{"formula": "Ca2Nb2SnGe", "sg": "Cmcm", "xc": "r²SCAN", "density [g/cm³]": 5.394, "avg. NN distance rNN [angstrom]": 2.901, "lattice parameter a [angstrom]": 5.820, "unit-cell parameter b [angstrom]": 16.61, "cell parameter along the c axis [angstrom]": 5.827, "Ge–neighbour distance averaged over the 9 closest atoms [angstrom]": 3.000}